Within r2SCAN, a (100)-oriented surface of Al3CoNi3 in Imm2 (5.3 Å film) is found to have a mean NN distance of 2.391 Å, a distance between the top and bottom atomic planes of the slab of 4.393 Å and a minimum interatomic distance of 2.329 Å.
A (110)-oriented surface of Co2YZr in P4/mmm (4.5 Å film) was studied in PBEsol, where its mean NN distance equals 2.454 Å, its distance between the top and bottom atomic planes of the slab equals 2.550 Å and its minimum interatomic distance equals 2.375 Å.
Within r2SCAN, a (11-20)-oriented surface of HfNTi in P3m1 (15.5 Å film) is found to have a mean NN distance of 2.104 Å, a distance between the top and bottom atomic planes of the slab of 14.10 Å and a minimum interatomic distance of 1.939 Å.
Within r2SCAN, a (100)-oriented surface of Pt3Si in Pnma (11.0 Å film) is found to have a mean NN distance of 2.354 Å, a distance between the top and bottom atomic planes of the slab of 10.03 Å and a minimum interatomic distance of 2.268 Å.
A (100)-oriented surface of GaSb (gallium(III) antimonide) in I-4m2 (5.5 Å film) was studied in r2SCAN, where its mean NN distance equals 2.899 Å, its distance between the top and bottom atomic planes of the slab equals 3.424 Å and its minimum interatomic distance equals 2.899 Å.
A film, in (110) orientation, of GaMgSc (about 9 Å thick, with Y for the outermost Sc) was studied in PBEsol, where its mean NN distance equals 2.745 Å, its thickness between the outermost atoms equals 7.191 Å and its nearest-neighbor distance between a substituted site and the rest of the film equals 2.842 Å.
A (110)-oriented surface of BaCrO4 (barium chromate(VI)) in I41/amd (8.3 Å film) was studied in HSE06, where its mean NN distance equals 1.811 Å, its distance between the top and bottom atomic planes of the slab equals 7.413 Å and its minimum interatomic distance equals 1.615 Å.
Within r2SCAN, a (010)-oriented surface of P3Tc in Pnma (4.6 Å film) is found to have a mean NN distance of 2.215 Å, a distance between the top and bottom atomic planes of the slab of 3.528 Å and a minimum interatomic distance of 2.176 Å.
A (101)-oriented surface of Al2Ru in I4/mmm (8.8 Å film) was studied in r2SCAN, where its mean NN distance equals 2.533 Å, its distance between the top and bottom atomic planes of the slab equals 7.679 Å and its minimum interatomic distance equals 2.513 Å.
Within r2SCAN, a (110)-oriented surface of InMgScZn in F-43m (21.6 Å film) is found to have a mean NN distance of 2.930 Å, a distance between the top and bottom atomic planes of the slab of 20.05 Å and a minimum interatomic distance of 2.838 Å.
A (001)-oriented surface of CoS4Ti2 in C2/m (10.2 Å film) was studied in r2SCAN, where its mean NN distance equals 2.290 Å, its distance between the top and bottom atomic planes of the slab equals 9.649 Å and its minimum interatomic distance equals 2.200 Å.
Within r2SCAN, a (110)-oriented surface of Ca2SrZn3 in P4/mmm (7.8 Å film) is found to have a mean NN distance of 3.111 Å, a distance between the top and bottom atomic planes of the slab of 5.698 Å and a minimum interatomic distance of 3.012 Å.
Within r2SCAN, a (101)-oriented surface of Rh5SiZn4 in P4/mmm (11.6 Å film) is found to have a mean NN distance of 2.487 Å, a distance between the top and bottom atomic planes of the slab of 10.86 Å and a minimum interatomic distance of 2.298 Å.
Within r2SCAN, a (101)-oriented surface of D8m pentavanadium trisilicide (8.4 Å film) is found to have a mean NN distance of 2.426 Å, a distance between the top and bottom atomic planes of the slab of 6.849 Å and a minimum interatomic distance of 2.354 Å.
The (010) surface of Si2CGe in Cm (10.0 Å film) was studied in r2SCAN, where its mean NN distance equals 1.905 Å, its distance between the top and bottom atomic planes of the slab equals 8.809 Å and its minimum interatomic distance equals 1.778 Å.
A (010)-oriented surface of CSi6Sn in Cm (5.5 Å film) was studied in r2SCAN, where its mean NN distance equals 2.144 Å, its distance between the top and bottom atomic planes of the slab equals 4.946 Å and its minimum interatomic distance equals 1.797 Å.
A film, in (100) orientation, of Br5PRb2 (about 12 Å thick (on the ordered crystal's own axes), with I for the outermost Br) was studied in PBEsol, where its mean NN distance equals 2.748 Å, its thickness between the outermost atoms equals 11.74 Å and its nearest-neighbor distance between a substituted site and the rest of the film equals 2.643 Å.
Within r2SCAN, a (101)-oriented surface of α-cristobalite silicon dioxide (12.3 Å film) is found to have a mean NN distance of 1.614 Å, a distance between the top and bottom atomic planes of the slab of 11.37 Å and a minimum interatomic distance of 1.603 Å.
A (10-10)-oriented surface of Cu3Ga2Sc in P63/mmc (7.2 Å film) was studied in r2SCAN, where its mean NN distance equals 2.492 Å, its distance between the top and bottom atomic planes of the slab equals 5.939 Å and its minimum interatomic distance equals 2.433 Å.
Within r2SCAN, a (101)-oriented surface of PSnSr4 in P4/mmm (17.4 Å film) is found to have a mean NN distance of 3.245 Å, a distance between the top and bottom atomic planes of the slab of 15.79 Å and a minimum interatomic distance of 3.173 Å.
The (11-20) surface of Sc2SbTe in R-3m (6.2 Å film) was studied in r2SCAN, where its mean NN distance equals 2.864 Å, its distance between the top and bottom atomic planes of the slab equals 4.491 Å and its minimum interatomic distance equals 2.777 Å.
The (010) surface of W7Ag in Cmmm (6.6 Å film) was studied in r2SCAN, where its mean NN distance equals 2.677 Å, its distance between the top and bottom atomic planes of the slab equals 4.645 Å and its minimum interatomic distance equals 2.617 Å.
A (110)-oriented surface of Ir2Sc3Zn in P4/mmm (4.5 Å film) was studied in r2SCAN, where its mean NN distance equals 2.650 Å, its distance between the top and bottom atomic planes of the slab equals 2.369 Å and its minimum interatomic distance equals 2.610 Å.
Within r2SCAN, a (100)-oriented surface of HfNi2Si2Ti in Pmn21 (7.4 Å film) is found to have a mean NN distance of 2.369 Å, a distance between the top and bottom atomic planes of the slab of 5.921 Å and a minimum interatomic distance of 2.265 Å.